Calculations on the reaction [C2H3O2]* + Ru(C6H6)(chd) → [C2H3O2]Ru(C6H6)* + chd (Ru(C6H6)(chd) = (benzene)(1,3-cyclohexadiene)ruthenium) at a full inhibitor layer of acetic acid (bound by AcOH → C2H3O2* + ½ H2; 5.6 per nm²) on bare TiN(100) (1.78 nm² cell) with rev-vdW-DF2//r2SCAN+rVV10 (remark: not checked against measurements; a higher saddle may lie on the way; from a constrained structure, not a true saddle; the constraint may raise the top) yield a TS energy relative to separated reactants of 4.12 eV and an energy barrier with respect to the adsorbed state of 4.56 eV.

Calculations on the point defect Cd<sub>C</sub> in 3C-silicon carbide [No. 216] with r2SCAN with HSE06 band edges (remark: a lower state may be missing; an unsure finite-size correction) yield a (2+/3+) triple donor level above the valence band of 1.15 eV and a (2+/3+) triple donor level below the conduction band of 1.08 eV.

With RPBE//rev-vdW-DF2, we obtain for the reaction cyclo[CH(SiI2)CHCHCHCH]* → (Cp)* + SiI2* on Ni-terminated δ-Ni2Si(100) (axes b < a < c) a barrier height from the adsorbed reactant to the transition state of 1.29 eV.

With transition-state theory on rev-vdW-DF2//r2SCAN+rVV10, we obtain for Hf(NO3)4 adsorbed on Cu(111) (clean surface) (0.88 nm² supercell) (remark: this method missed its lab check on desorption; the adsorbed molecule has a nearly broken bond) an Arrhenius activation energy of molecular desorption at 250 °C of 0.69 eV, a log10 k<sub>des</sub> (k<sub>des</sub> in s⁻¹) for desorption of the intact molecule at 150 °C of 10.1, a log10 k<sub>des</sub> (k<sub>des</sub> in s⁻¹) for desorption of the intact molecule at 250 °C of 11.7 and a log10 k<sub>des</sub> (k<sub>des</sub> in s⁻¹) for desorption of the intact molecule at 350 °C of 12.8.

With GGA-PBEsol, we obtain for a 4-atom Al cluster on CH<sub>3</sub>-terminated Si(111), with one CH<sub>3</sub> per top-layer Si atom (most favorable adsorption geometry found, cluster unreacted with the surface) (remark: the same calculation in r2SCAN+rVV10 missed its lab check) a binding energy per atom relative to isolated adatoms (positive = bound) of 1.55 eV, a detachment energy of one atom to an isolated adatom of 2.33 eV, an energy per atom relative to the bulk metal of 2.01 eV, an E<sub>b</sub>/n relative to isolated gas-phase atoms (positive = bound) of 1.80 eV and an E<sub>frag</sub> (2 + 2 atoms, fragments adsorbed) of 3.01 eV.

With harmonic transition-state theory on RPBE//rev-vdW-DF2, we obtain for the reaction Al(C2H5)2Br* → Al(C2H5)2* + Br* on Al-terminated Al3Ta(110) a log10 k<sub>f</sub>(200 °C) in s⁻¹ of 8.9, a log10 k<sub>f</sub>(300 °C) in s⁻¹ of 9.5, a log10 k<sub>f</sub>(400 °C) in s⁻¹ of 10.0, a base-10 logarithm of the per-site reverse rate constant in s⁻¹ at 300 °C and unit coverages of 9.8 and a log10 of the reactive sticking coefficient at 300 °C of -4.2.

Calculations on an O atom (bonded to 1 Ga and 2 Zn; 3.13 Å from the defect) at an O vacancy (charge +2; the missing O was bonded to 1 Ga and 2 Zn; nearest metals Zn at 2.3 Å, Zn at 2.6 Å, Zn at 2.7 Å, Zn at 2.7 Å and Ga at 3.1 Å) in amorphous Ga-Zn-O with Ga:Zn = 1:5 with r2SCAN meta-GGA (remark: such values missed their lab check; a learned potential made the glass; includes a lasting rearrangement of the glass) yield a ¹⁷O quadrupolar coupling constant C_Q of 4.65 MHz and a quadrupolar asymmetry parameter η<sub>Q</sub> of 0.50.

Calculations on a surface Al atom (bonded to 6 Ru and 4 Al, and to I and Hf of the adsorbate; 0.1 Å below the adsorbate-free surface's top heavy atom; one of 2 alike) beside intact adsorbed HfI4 on bare RuAl(110) (coverage 1.00 per nm²) with r2SCAN on r2SCAN+rVV10 geometries (remark: partly dissociated, with a bond stretched by over 18%) yield a ground-state Bader charge of Al of 1.93 e and a Bader charge on Al in the core-hole state, including the charge of the hole of 0.40 e.